Computed values

dried amorphous SiO2, with strained, exposed Si and 1.4 free OH per nm², butanethiol adsorbed, 1.45 nm² cell, gas at 10 Pa
functional: transition-state theory on rev-vdW-DF2//r2SCAN+rVV10
remark: not checked against measurements; one patch of a glass that a learned potential made; the slab has a lower form
base-10 logarithm of the equilibrium fractional coverage of the intact adsorbate at 250 °C, without reactions: -4.1

β-Si3N4(0001) with surface group densities of 6.0 nm⁻² (OH) and 6.0 nm⁻² (NH), (cyclopentadienyl)tris(dimethylamido)hafnium adsorbed, 1.50 nm² cell, gas at 10 Pa
functional: transition-state theory on optB88-vdW//r2SCAN+rVV10
remark: not checked against measurements; the slab has a lower form
base-10 logarithm of the equilibrium fractional coverage of the intact adsorbate at 250 °C, without reactions: -7.4